{"compound": "Cs4PbMg3I12(01-12) slab", "space_group": "R-3m, no. 166", "method": "r2SCAN meta-GGA", "ionization potential [eV]": 5.84}
{"compound": "BiMg2VO6(301) slab", "space_group": "Pnma, no. 62", "method": "r2SCAN meta-GGA", "ionization potential [eV]": 5.71}
{"compound": "LiZn2AlO4(110) slab", "space_group": "Pmn21, no. 31", "method": "r2SCAN meta-GGA", "ionization potential [eV]": 6.30}
{"compound": "NaLiSc2Te4(0001) slab", "space_group": "R-3m, no. 166", "method": "r2SCAN+rVV10", "ionization potential [eV]": 3.89}
{"compound": "tetragonal sodium thioantimonate(101) slab", "method": "r2SCAN meta-GGA", "ionization potential [eV]": 4.98}
{"compound": "CsInO2(10-14) slab", "space_group": "R-3m, no. 166", "method": "r2SCAN meta-GGA", "ionization potential [eV]": 3.61}
{"compound": "tetragonal YOF", "space_group": "P4/nmm", "system": "(101) surface", "method": "r2SCAN meta-GGA", "ionization potential [eV]": 6.28}
{"compound": "CaCd2ZnO4", "space_group": "R-3m", "system": "(01-18) surface", "method": "r2SCAN meta-GGA", "ionization potential [eV]": 4.87}
{"compound": "In4AsP3", "space_group": "Pmn21", "system": "(010) surface", "method": "r2SCAN+rVV10", "ionization potential [eV]": 5.24}
{"compound": "CdZnInAlAs2S2(100) slab", "space_group": "P21, no. 4", "method": "r2SCAN meta-GGA", "ionization potential [eV]": 5.54}
{"compound": "BeSiN2", "space_group": "P41212", "system": "(100) surface", "method": "r2SCAN meta-GGA", "ionization potential [eV]": 5.81}
{"compound": "Mn7Pt2I14", "space_group": "P-3", "system": "(0001) surface", "method": "r2SCAN+U+rVV10", "ionization potential [eV]": 5.74}
{"compound": "C-type samarium oxide(111) slab", "method": "r2SCAN meta-GGA", "remark": "4f levels left out", "ionization potential [eV]": 5.46}
{"compound": "MgV2O4(110) slab", "space_group": "I41/amd, no. 141", "method": "r2SCAN meta-GGA", "ionization potential [eV]": 3.53}
{"compound": "VO2F (vanadium dioxyfluoride)", "space_group": "C2/c, no. 15", "system": "(10-1) surface plane", "method": "r2SCAN+U+rVV10", "ionization potential [eV]": 8.84}
{"compound": "Mn2CrMo2O12(100) slab", "space_group": "Pbcn, no. 60", "method": "r2SCAN meta-GGA", "ionization potential [eV]": 7.22}
{"compound": "TbBiCu2O2S2(100) slab", "space_group": "P4mm, no. 99", "method": "r2SCAN meta-GGA", "remark": "4f levels left out", "ionization potential [eV]": 3.90}
{"compound": "β-niobium oxyphosphate(001) slab", "space_group": "P21/c, no. 14", "method": "r2SCAN meta-GGA", "ionization potential [eV]": 7.50}
{"compound": "YVO4", "space_group": "I41/amd", "system": "(100) surface", "method": "r2SCAN+rVV10", "ionization potential [eV]": 7.58}
{"compound": "LaNb3O9(100) slab", "space_group": "Pmma, no. 51", "method": "GGA-PBEsol", "ionization potential [eV]": 7.19}
{"compound": "benitoite-type BaSi4O9(11-22) slab", "method": "r2SCAN meta-GGA", "ionization potential [eV]": 6.69}
{"compound": "Sc2Al2C3(0001) slab", "space_group": "R-3m, no. 166", "method": "r2SCAN meta-GGA", "ionization potential [eV]": 3.61}
{"compound": "diaspore (aluminum oxyhydroxide)", "space_group": "Pnma, no. 62", "system": "(100) surface plane", "method": "r2SCAN meta-GGA", "ionization potential [eV]": 6.95}
{"compound": "BiMgSbO6", "space_group": "P42nm", "system": "(110) surface", "method": "r2SCAN meta-GGA", "ionization potential [eV]": 7.66}
{"compound": "Ag2ZnO2(100) slab", "space_group": "P41212, no. 92", "method": "r2SCAN meta-GGA", "ionization potential [eV]": 4.94}
{"compound": "CaTa2O6", "space_group": "Pm-3", "system": "(111) surface", "method": "r2SCAN meta-GGA", "ionization potential [eV]": 7.19}
{"compound": "Ba2Ca3Si2N6", "space_group": "C2/m", "system": "(11-2) surface", "method": "r2SCAN meta-GGA", "ionization potential [eV]": 2.00}
{"compound": "Ba2HfTe4(201) slab", "space_group": "Pbam, no. 55", "method": "r2SCAN+rVV10", "ionization potential [eV]": 4.35}
{"compound": "V2MoO8(0001) slab", "space_group": "P-3m1, no. 164", "method": "r2SCAN+D4", "ionization potential [eV]": 9.09}
{"compound": "Y2W3O12 (yttrium tungstate)", "space_group": "R-3c, no. 167", "system": "(01-12) surface plane", "method": "r2SCAN meta-GGA", "ionization potential [eV]": 8.26}
{"compound": "Sr2CaO3", "space_group": "P-3m1", "system": "(01-14) surface", "method": "r2SCAN+rVV10", "ionization potential [eV]": 3.88}
{"compound": "wurtzite zinc telluride(11-20) slab", "space_group": "P63mc, no. 186", "method": "r2SCAN+rVV10", "ionization potential [eV]": 5.43, "measured": "ZnTe (F-43m): ionisation energy = 5.79 eV"}